Simulation summary

Crystal & Space group & System & Theory & Remark & Result \\
\hline
germanium–bismuth neutral-atom pair in isolation & - & lowest state identified, spin-unrestricted SCF & scalar-relativistic r2SCAN & - & ⟨S²⟩(R = 0.35 Å) 0.76; ⟨S²⟩(R = 0.4 Å) 3.76; ⟨S²⟩(R = 0.45 Å) 3.76; ⟨S²⟩(R = 0.5 Å) 3.76; ⟨S²⟩(R = 0.6 Å) 3.76; ⟨S²⟩(R = 0.7 Å) 0.80 \\
β-Si3N4(10-10) with 4.5 × 10¹⁴ NH2/cm² and 4.5 × 10¹⁴ NH/cm² & - & etch step (*N)3Si(NH2) + HF(g) + HF(g) → (*N)2SiF(NH2) + *NH + HF(g) (HF breaking the Si-N back bond, with a second HF as the proton's relay), 1.32 nm² slab model & RPBE//r2SCAN+rVV10 & r2SCAN+rVV10 missed its lab check on barriers; a higher saddle may lie on the way; a lower path may exist; the saddle covers only a later part of the step & transition-state energy relative to the separated reactants 0.72 eV \\
gas-phase reaction e + GeF3I → GeF2I + F⁺ + 2e & - & - & r2SCAN-D4//ωB97X-D3(BJ) & not checked against measurements & thermochemical threshold E_th(0 K) 22.52 eV \\
adsorbed CH2CHCHCO on Ru(0001) & - & - & detailed balance with unit sticking on RPBE//rev-vdW-DF2 & the same calculation in rev-vdW-DF2 missed its lab check on binding energies & log10 k_des (s⁻¹) at 200 °C 0.9; log10 k_des (s⁻¹) at 300 °C 4.1; log10 k_des (s⁻¹) at 400 °C 6.3 \\
molybdenite (moly disulfide) & P63/mmc, hexagonal & Br dopant on a S site (BrS) & r2SCAN+rVV10 & - & Bader charge of the Br atom in charge state +1 -0.33 e; Bader charge of the Br atom in charge state 0 -0.39 e; Bader charge of the Br atom in charge state -1 -0.45 e \\
amorphous SiO2 with 4.1 OH per nm² & - & bis(cyclopentadienyl)ruthenium adsorbed on a full inhibitor layer of butylphosphonic acid (bound by BuPO3H2 + OH* → PC4H10O3* + H2O; 3.4 per nm²), 1.45 nm² cell, gas at 10 Pa & transition-state theory on HSE06-D3(BJ)//r2SCAN+rVV10 & not checked against measurements; one patch of a glass that a learned potential made; the slab has a lower form; with estimated vibrations & log10(θ) at adsorption-desorption equilibrium for the intact molecule, 250 °C, reactions ignored -5.5 \\
gas-phase dissociative ionization e⁻ + SiF2(NHtBu) → SiF2 + NHtBu⁺ (rearranged) + 2 e⁻ & - & - & r2SCAN-D4//ωB97X-D3(BJ) & not checked against measurements & thermochemical threshold E_th(0 K) 7.52 eV \\
aluminum and fluorine co-doped monoclinic ZrO2 (P21/c) with cation-site and anion-site dopant fractions of 12.5% and 6.25% respectively & - & relaxed lattice parameters and positions (zero stress), one Zr28Al4O60F4 SQS, no configurational averaging & LDA & not checked against measurements; the polar phase is strongly distorted; a more distorted form of the stress-free polar phase is lower & E − E_Pca2_1 -50.1 meV per formula unit \\
the gas-phase ion-pair formation e⁻ + GeMe2F → GeMe2⁺ + F⁻ + e⁻ & - & - & B2GP-PLYP-D3(BJ)//ωB97X-D3(BJ) & not checked against measurements & thermochemical threshold E_th(0 K) 8.83 eV \\
wurtzite Zn0.67Mg0.33O with Hf on 2.08% of the cation sites and compensating vacancies on 2.08% of the cation sites & - & stress-free, one quasi-random Zn30Mg16HfO48 cell & HSE06 & not checked against measurements & unit-cell dimension a 3.279 Å; cell parameter c 5.124 Å \\
4H-carborundum & - & Se dopant on a C site (SeC), at the h site of C, total magnetic moment 0 μ_B for q = +2 and 1 μ_B for q = +1 & DD-r2SCAN + one-dimensional multiphonon theory with HSE06 coupling & from an extrapolated curve; near or past the s-wave limit, so it only shows fast capture; such values missed their lab check badly, and real capture can be far faster & direct nonradiative multiphonon electron capture cross section at T = 300 K, initial charge state +2 6.8e-14 cm² \\
the aqueous cleavage of the Si-C bond of Si(OH)3-CH2OH (a cluster model of a low-k film, as made or after a plasma) by water & - & 3 further explicit waters, in pure water, associative path & ωB97M-V/SMD//B3LYP-D4 & this method missed its lab check; the change with temperature is unreliable & overall free-energy barrier ΔG‡ (80 °C, largest climb from the reactants or any earlier minimum) 179.2 kJ/mol; log10 of the reaction rate per bond in 1/s from the Eyring equation for pure water at 80 °C -13.6; overall free-energy barrier ΔG‡ (160 °C, largest climb from the reactants or any earlier minimum) 193.9 kJ/mol; log10 of the reaction rate per bond in 1/s from the Eyring equation for pure water at 160 °C -10.4 \\
SiCl4/amorphous Al2O3 adsorption system with a bare substrate & - & associative (non-dissociative) adsorption at 0.90 nm⁻² & r2SCAN+rVV10 & one small patch, and a learned potential made the glass; at best metastable, as a reacted form is lower in r2SCAN+rVV10 & Bader charge on the adsorbate (net, positive for electron loss) 0.01 e; vacuum energy level shift on adsorption -0.63 eV \\
missing O atom with H added, near the boundary of amorphous Al2O3 on amorphous InGaZnO4 & - & 2.0 Å deep in a-Al2O3, measured from interface 1 & HISS & one site in one model; a lower structure may be missing; the passivant doesn't stay bonded at the defect; includes a wider rearrangement of the stack; its depth differs with its charge; not checked against measurements & binding energy of H relative to a free H atom (positive if bound), Fermi level at the VBM of amorphous InGaZnO4 7.28 eV; binding energy E_b referenced to an isolated H atom, positive for a bound state, for the Fermi level at the middle of the amorphous InGaZnO4 band gap 5.50 eV; H binding energy with E_F at the conduction band edge of a-InGaZnO4 (free-atom reference, positive = bound) 3.73 eV \\
HfO2 & Pca21 & Ti on Hf's site, net spin 1 μB at charge -1 and 2 μB at charge -2 & HISS & this method missed its lab check & double acceptor level (-2/-1) above E_v 5.76 eV; double acceptor level (-2/-1) below E_c 1.21 eV \\
ZnInGaO4 & R3m & interstitial As, in the growth that favours it most, with chemical potentials relative to the elements of 0 eV for As & r2SCAN with HSE06 band edges & a lower state may be missing; not checked against measurements & defect formation energy of the +2 charge state for E_F at the valence band edge -0.20 eV; defect formation energy of the +1 charge state for E_F at the valence band edge 1.95 eV \\
amorphous hydrogenated silicon carbonitride (a-SiCN:H) containing 21 at.% hydrogen (Si46N32C26H28 model) & - & reaction Si-H + H2O → Si-OH + H2 of one molecule with one Si-H bond, single representative site, d(Si–H) = 1.46 Å, attacked Si coordination: 1 H + 3 N, leaving H coordination: 1 Si & rev-vdW-DF2 on r2SCAN+rVV10 geometries & barely checked against measurements; the glass is a bond-switching model; other bonds change too; this glass's gap and easiest reactions may be those of defects; probably about 0.2 eV too low, to judge by coupled cluster on molecules & barrier to reaction from the molecule's energetically most favourable state beside the bond 1.95 eV \\
Mg at the Σ9 (114)[1-10] symmetric tilt grain boundary in bcc Mo & - & substituting for Mo, 1.19 solute atoms per nm² & r2SCAN & - & shortest Mg–Mo interatomic distance 2.81 Å; net atomic charge of the Mg solute from Bader analysis 1.57 e; solute-induced expansion normal to the boundary (relative to the clean boundary) 0.04 Å \\
gallium mononitride & - & N antisite on the Ga site (NGa), μ_tot(q = +2) = 0 μB, μ_tot(q = +1) = 1 μB, q = +1 in a metastable atomic configuration & DD-r2SCAN & a lower electronic state was found; such barriers missed their lab check, and real ones can be far lower & electron capture barrier E_b (classical, CCD, initial charge state q = +2) 1.04 eV; ΔE_b for e⁻ capture (Marcus), initial charge state +2 0.73 eV; classical hole capture barrier at charge +1 from the configuration coordinate diagram 0.08 eV; non-radiative hole-capture barrier by Marcus theory, starting from charge state +1 0.02 eV \\
adsorbed CN on the N/Ti-terminated (100) surface of TiN & - & lateral cell area: 1.07 nm² & rev-vdW-DF2 & not checked against measurements & ΔE_f per adsorbate at θ = 6.5 nm⁻² (ref. CH4(g), NH3(g), H2(g)) 2.80 eV; ΔE_f per adsorbate at θ = 8.4 nm⁻² (ref. CH4(g), NH3(g), H2(g)) 2.95 eV; ΔE_f per adsorbate at θ = 10.2 nm⁻² (ref. CH4(g), NH3(g), H2(g)) 3.28 eV; ΔE_f per adsorbate at θ = 11.2 nm⁻² (ref. CH4(g), NH3(g), H2(g)) 3.47 eV \\
Si2 adspecies on the Si-terminated (011) surface of IrSi (cell axes b < a < c) & - & - & RPBE//rev-vdW-DF2 & the same calculation in rev-vdW-DF2 missed its lab check & formation energy relative to SiH4(g) and H2(g) -0.65 eV \\
vacancy of Pb paired with a vacancy of O at the head-to-tail 90° domain wall on (101) in tetragonal PbTiO3 & - & charge 0, defect at (0, 0, 0) and (-0.5, -0.5, 0) of the non-polar parent's cell, one defect per 89 Å² of wall & r2SCAN on r2SCAN+rVV10 geometries & not checked against measurements & defect–domain-wall binding energy (positive = attractive) 0.297 eV; abs(ΔE) between the two domains 0.381 eV \\
zinc-blende ZnS(110), with one H2S for each top Zn, a third of them split into SH and H & - & surface S atom (bonded to Zn, and to Mo of the adsorbate; accepting 2 H bonds from S; 0.2 Å below the adsorbate-free surface's top heavy atom) beside the adsorbed product of the step S-H* + MoO2Cl2 → S-MoO2Cl* + HCl, areal coverage of 0.82 per square nanometer & PBEsol ΔSCF on r2SCAN+rVV10 geometries & its lab check passed, but had no case like this; the surface is metastable, as it has a lower form; the product may have lower forms & E_B(S 2p3/2) (adsorbate-free surface E_vac = 0, calibrated to one experimental line) 166.74 eV; S 2p3/2 relative binding energy (substrate line set to zero) 0.27 eV \\
m-ZrO2(-111) hydroxylated with 4.5 bridging OH nm⁻² & - & reaction C4H10O3P* + H2O → BuPO3H2 + OH* at a full inhibitor layer of butylphosphonic acid (bound by BuPO3H2 + OH* → PC4H10O3* + H2O; 4.5 per nm²), slab cell with a surface area of 1.33 nm² & HSE06-D3(BJ)//r2SCAN+rVV10 & r2SCAN+rVV10 missed its lab check on layers' densities and losses; a higher saddle may lie on the way; the reference surface relaxed to a lower form & ΔE‡ (from the adsorbed state) 0.81 eV; transition-state energy relative to the separated reactants 0.47 eV \\